First-principles data

Compound  Symmetry  System  Functional  Computed smallest valence-to-conduction band gap at the same k-point [eV]
C5H11NO2  P21/c  at 2 GPa  DD-PBE0  9.749